Formula & Symmetry & System & Method & Remark & Result \\
\hline
cubic Li2PtH6 & Fm-3m, #225 & magnesium at the lithium position & HSE06 hybrid DFT & - & transition level above valence band (+1/0) 3.86 eV; transition level below conduction band (+1/0) 0.03 eV \\
hexagonal SrAlGe(10-10) & P-6m2, #187 & outermost layer Al, subsurface Ge & r2SCAN meta-GGA & - & work function 3.86 eV \\
monoclinic HfO2 & P2_1/c, #14 & calcium at the hafnium position paired with magnesium at the hafnium position & HSE06 hybrid DFT & Ca_Hf–Mg_Hf(-4) may not be converged & metastable transition level above valence band (-3/-4) 1.94 eV; metastable transition level below conduction band (-3/-4) 3.75 eV \\
monoclinic BiInS3 & P2_1/m, #11 & tin at the indium position, in the growth that favours it most & r2SCAN+rVV10 with HSE06 band edges & further charges may be stable & formation energy with Fermi level at valence band top (charge +1) -1.05 eV; formation energy with Fermi level at valence band top (charge -1) 1.87 eV \\